Calculated properties

formula, space group, case, functional, remark, minimum H-O bond distance at the defect site [Å], length of the 2nd shortest H–O bond at the defect center [Å]
alpha-SnO, "P4/nmm, #129", "H(i)–H(i) complex, q = +2, point group C1", PBEsol at r2SCAN's lattice, the structure may be metastable in r2SCAN, 0.998, 1.003